First-principles data

Crystal	Symmetry	Theory	Remark	Enthalpy of mixing ΔH_mix from the Fm-3m end members BaTe and BaS [meV/atom]
Ba₂TeS	#123	HSE06	doubtful: it includes the strain energy of another functional's geometry	91.34
Ba₄TeS₃	#221	MS2	doubtful: it includes the strain energy of another functional's geometry	74.23